Computed values

Crystal; Space group; Method; Result
C13H9BF2N2O; Cc, monoclinic; DFT-HSE06; "calculated min. direct gap 2.34 eV; calculated band gap including spin-orbit coupling 2.34 eV"
PdK2H6; Fm-3m, cubic; DFT-HSE06; "calculated min. direct gap 4.54 eV; calculated band gap including spin-orbit coupling 4.35 eV"
Rb3CrO6H6; R-3c, rhombohedral; DFT-HSE06; calculated min. direct gap 4.47 eV
Ag5O2(PO4)2; P-1; DFT-HSE06; calculated min. direct gap 1.52 eV
Ti2CuO5; C2/c, monoclinic; DFT-HSE06; calculated min. direct gap 3.51 eV
Gd2Ba3O5Br2; I4/mmm, tetragonal; DFT-HSE06; calculated min. direct gap 4.87 eV
V2KCs2F7; I4/mmm, tetragonal; DFT-HSE06; calculated min. direct gap 3.63 eV
Ta3GdO9; P2_1/m, monoclinic; DFT-HSE06; "calculated min. direct gap 5.06 eV; calculated band gap including spin-orbit coupling 4.84 eV"
Re2O3(PO4)2; Pnma; DFT-r2SCAN; "calculated min. direct gap 0.86 eV; calculated band gap including spin-orbit coupling 0.75 eV"
Ga2Al4O9; P-3c1; GW (G0W0@r2SCAN); "calculated min. direct gap 7.88 eV; quasiparticle residue at the top of the valence band 0.81; CBM quasiparticle weight Z 0.85; calculated band gap including spin-orbit coupling 7.83 eV; calculated lowest direct energy gap with spin–orbit effects 7.88 eV"
C24H22Na2O12P4; P-1, triclinic; DFT-HSE06; "calculated min. direct gap 3.80 eV; calculated band gap including spin-orbit coupling 3.78 eV"
barium hafnium sulfide; P4/mbm, tetragonal; DFT-HSE06; "calculated min. direct gap 1.85 eV; calculated band gap including spin-orbit coupling 1.55 eV; calculated lowest direct energy gap with spin–orbit effects 1.71 eV"
MnK2Cl2F2; I4/mmm, tetragonal; r2SCAN+U; calculated min. direct gap 5.01 eV
C7H7ClN4; P2_1/c, monoclinic; DFT-HSE06; "calculated min. direct gap 5.25 eV; calculated band gap including spin-orbit coupling 5.19 eV"
V2NpPoO8; Imm2, orthorhombic; DFT-HSE06; calculated min. direct gap 0.52 eV
Ca2CrNbO6; I4/m; DFT-HSE06; calculated min. direct gap 3.95 eV